Calculated properties

Within LDA, the zinc blende indium bismuthide(110) surface (7.1-Å-thick slab) (remark: doubtful) is found to have a density of states within about 0.2 eV of the Fermi energy of 0.110 states/eV per atom.
Within RPBE, a thin film exposing the (001) face of silver (Ag) (thickness ~10 Å, Au replacing the outermost Ag atoms) is found to have a density of states within about 0.2 eV of the Fermi energy of 0.277 states/eV per atom.
Within GGA-PBE, the (101) surface of C16 Zr2Ni (space group I4/mcm) (10.2 Å film) is found to have a density of states within about 0.2 eV of the Fermi energy of 1.207 states/eV per atom.
A thin film exposing the (111) face of copper (Cu) (film thickness ~10 Å) was studied in GGA-PBE, where its density of states within about 0.2 eV of the Fermi energy equals 0.318 states/eV per atom.